Calculated properties

According to PBEsol, Ca2TiSnO6 (space group P4/mmm) (at 6 GPa) has an electron effective mass of 0.62 electron masses.
According to vdW-DF-cx, hexagonal TiSiC$_{2}$ (space group P6$_{3}$mc) has an electron effective mass of 0.69 electron masses.
At the PBE level, orthorhombic lithium zinc tin sulfide Li$_{2}$ZnSnS$_{4}$ (space group Pmn2$_{1}$) shows an electron effective mass of 0.29 electron masses.
At the PBEsol level, rhombohedral ordered Cd$_{0.5}$Zn$_{0.5}$SnO$_{3}$ (space group R3) shows an electron effective mass of 0.17 electron masses.
According to r²SCAN, orthorhombic lanthanum yttrium scandium oxide La$_{2}$YScO$_{6}$ (space group Amm2) (under 10 GPa) (remark: doubtful) has an electron effective mass of 2.63 electron masses.
At the PBE level, sinoite (Si$_{2}$N$_{2}$O) (-1% uniaxial deformation along [100]) shows an electron effective mass of 0.45 electron masses.
According to PBEsol+D3(BJ), MgZn2S3 (space group P3m1) has an electron effective mass of 0.18 electron masses.
According to PBEsol, rhombohedral ordered Sc$_{0.5}$Ga$_{0.5}$N (space group R$\bar{3}$m) (+1.5% uniaxial deformation along [11$\bar{2}$0]) (remark: doubtful) has an electron effective mass of 0.49 electron masses.
At the PBE level, PbCdS2 (space group I4/mcm) (on the lattice of PbHgS2) shows an electron effective mass of 0.27 electron masses.
According to r²SCAN, trigonal ordered MgS$_{0.875}$Se$_{0.125}$ (space group P3m1) (-0.5% uniaxial deformation along [0001]) has an electron effective mass of 0.27 electron masses.
At the WC level, a 2D sheet of SnBiSbTe$_{4}$ (+3% in-plane biaxial strain) shows an electron effective mass of 0.10 electron masses.
According to PBE, monoclinic ordered Cd$_{0.75}$Zn$_{0.25}$S$_{0.5}$Se$_{0.5}$ (space group Pm) has an electron effective mass of 0.10 electron masses.
According to optB88-vdW, TaNb2BiO10 (space group Amm2) has an electron effective mass of 1.01 electron masses.
At the r2SCAN+D3(BJ) level, MgO (space group Fm-3m) shows an electron effective mass of 0.37 electron masses.
At the PBEsol level, SnSi3O8 (space group P2/m) shows an electron effective mass of 0.41 electron masses.
At the PBEsol level, monoclinic indium gold sulfide InAuS$_{3}$ (space group C2/c) ((100) in-plane biaxial strain of -1.2%) shows an electron effective mass of 0.58 electron masses.
At the PBEsol level, cubic lead calcium tungsten oxide Pb$_{2}$CaWO$_{6}$ (space group Fm$\bar{3}$m) (remark: doubtful) shows an electron effective mass of 0.29 electron masses.
At the PBEsol level, monoclinic tantalum vanadium oxide TaVO$_{5}$ (space group P2$_{1}$/m) (biaxially strained by +3% in the (010) plane, cell otherwise fixed) (remark: doubtful) shows an electron effective mass of 2.28 electron masses.
At the PBEsol level, Y2Ge2O5 (space group P-3m1) shows an electron effective mass of 0.40 electron masses.
At the LAK level, rhombohedral lithium bismuth telluride Li$_{3}$BiTe$_{3}$ (space group R3c) shows an electron effective mass of 0.42 electron masses.
At the PBEsol level, rhombohedral Mg$_{2}$TiGeO$_{6}$ (space group R3) shows an electron effective mass of 1.36 electron masses.
At the PBE level, rhombohedral scandium indium bismuth oxide ScInBi$_{2}$O$_{6}$ (space group R3) (+6.75% shear deformation between [0001] and [11$\bar{2}$0]) (remark: doubtful) shows an electron effective mass of 0.82 electron masses.
According to PBEsol, tetragonal strontium zirconium tin oxide Sr$_{2}$ZrSnO$_{6}$ (space group I4/m) ((100) in-plane biaxial strain of +0.75%) (remark: doubtful) has an electron effective mass of 0.50 electron masses.
At the rSCAN level, hexagonal ordered Sc$_{0.5}$Al$_{0.5}$N (space group P$\bar{6}$m2) shows an electron effective mass of 0.58 electron masses.